Calculated properties

Formula, Symmetry, System, Theory, Result
γ′-TiCo₃, -, "+1.5% biaxial strain in (001), no Poisson relaxation", WC, magnetic moment 0.68 Bohr magnetons per atom
TiZrTaSe₆, P3m1, under biaxial strain of -0.75% in the (0001) plane, LDA, cell volume per atom 20.9 Å^3/atom